DFT results

Q: What does LDA+SOC give for Mo3Ru (P4/mmm)?
A: The calculated band gap Eg is 0.00 eV.
When Mo3Ru (phase not stated) is measured, the band gap is 0 eV (a metal, no gap).

Task: estimate the HSE06 hybrid DFT result for AsNO (P32, trigonal).
Answer: calculated band gap Eg 3.81 eV

Task: estimate the PBEsol+DMFT result for C2SiTi (R3m, rhombohedral) (pressurized to 4.5 GPa).
Answer: calculated band gap Eg 1.27 eV

Task: estimate the HSE06 hybrid DFT result for LiAgS (F-43m).
Answer: calculated band gap Eg 1.59 eV